{"compound": "In4MgCaO8", "space_group": "#6", "method": "vdW-DF3-opt2", "remark": "doubtful: it relaxed to a cell whose proportions differ from the given one's by over 8%", "mixing energy relative to CaIn2O4 and MgIn2O4 in the P21/m structure [meV per atom]": 40.71}